| Compound | Space group | Case | measured | Functional | Remark | Result |
|---|---|---|---|---|---|---|
| Al₃SbAs₂ | P3m1 | - | - | MACE-MPA-0 (machine-learned potential) | - | polycrystalline shear modulus in the Voigt-Reuss-Hill approximation 29.27 GPa; Hill-averaged Young's modulus 76.67 GPa; stiffness matrix element C11 111.2 GPa; stiffness matrix element C12 45.44 GPa; stiffness matrix element C13 41.94 GPa; stiffness matrix element C33 123.8 GPa |
| Al₄Te₂SeS | P3m1 | -3% biaxial strain in the (0001) plane | - | PBE+D3(BJ) | - | lattice constant a 3.740 Å; cell length c 16.78 Å; volumetric mass density 3.872 g/cm3; average distance from each atom to its closest neighbor 2.495 Å; distance from selenium to the closest atom in its first coordination shell 2.457 Å; distance from Se to its farthest first-shell neighbor 2.457 Å |
| SnGe | P63mc | -1.2% biaxial strain in the (11-20) plane | - | LDA | - | average volume per atom 27.8 Å³ per atom |
| HfNbTi₂O₈ | Cmm2 | +3% shear strain between [100] and [001] | - | r2SCAN+D3(BJ)-ATM | - | maximum spin magnetic moment on a single atom 0.308 μ_B |
| PdNi₃Si₄ | Pm | - | - | PET-OMat-S (machine-learned potential) | - | bulk modulus K 158 GPa |
| W2TiMoO8 | Cm | - | - | PBEsol | - | average volume per atom 10.8 Å³ per atom |
| CdMnTe₂ | P3̄m1 | - | - | PBEsol | not the ground state | total magnetic moment per atom 1.18 Bohr magnetons per atom |
| TiAs | P6₃/mmc | -0.5% uniaxial strain along [1-100] | unstrained TiAs (B_i, P63/mmc): a = 3.64, c = 12.05 Å | PBE | - | lattice constant a 3.641 Å; cell length c 12.12 Å; volumetric mass density 5.843 g/cm3; average distance from each atom to its closest neighbor 2.566 Å; distance from titanium to the closest atom in its first coordination shell 2.538 Å; distance from Ti to its farthest first-shell neighbor 2.650 Å |